Computed values

rhombohedral ZrSc8N6 (R-3)
functional: r²SCAN
DOS at the Fermi level: 0.33 per eV per atom

monoclinic PtPd3Ni2 (C2/m)
functional: r²SCAN
DOS at the Fermi level: 0.77 per eV per atom

tetragonal Ir2ZrMg (P4/mmm)
functional: r²SCAN
DOS at the Fermi level: 0.29 per eV per atom

hexagonal ZnRu3 (P-6m2)
functional: r²SCAN
DOS at the Fermi level: 0.50 per eV per atom

Sc3Ni4Zn (R-3m)
functional: r²SCAN
DOS at the Fermi level: 0.66 per eV per atom

orthorhombic Al2AuMgLa (Imm2)
functional: r²SCAN
DOS at the Fermi level: 0.49 per eV per atom

tetragonal PdTi2Sb (P4/mmm)
functional: r²SCAN
DOS at the Fermi level: 0.38 per eV per atom

monoclinic Sn6SeS5 (C2/m)
functional: r2SCAN+rVV10
DOS at the Fermi level: 0.002 per eV per atom

tetragonal Au2ScSr (P4/mmm)
functional: r²SCAN
DOS at the Fermi level: 0.80 per eV per atom

GdTe3 (Cmcm)
functional: r2SCAN+rVV10
DOS at the Fermi level: 0.20 per eV per atom

monoclinic In2Au4Ag3 (C2/m)
functional: r²SCAN
DOS at the Fermi level: 0.29 per eV per atom

BaFeP (P4/nmm)
functional: r2SCAN+rVV10
DOS at the Fermi level: 0.59 per eV per atom